DFT results

1. RuAl2 [I4/mmm], (001) surface: PET-MAD, on structures that it relaxed and DFT didn't (remark: on (001), C next to Al and Ru, O to Al) activation energy for CO* dissociation (ML potential energies and geometries) 0.70 eV, MLIP energy of adjacent coadsorbed CO fragments (MLIP-relaxed structures) -1.36 eV
2. PdSc₂(111) surface [No. 227]: PET-MAD, on structures that it relaxed and DFT didn't (remark: on the Sc side of (111), C next to Pd and Sc, O to Sc) activation energy for CO* dissociation (ML potential energies and geometries) 0.04 eV, MLIP energy of adjacent coadsorbed CO fragments (MLIP-relaxed structures) -5.08 eV